{"formula": "MgIrAsO6", "sg": "P-31c", "case": "(10-10) slab, outermost layer AsO2 (out of IrAsO4), subsurface IrO2 (out of IrAsO4) and Mg2O4", "xc": "DFT-r2SCAN", "surface energy σ [J m-2]": 1.2}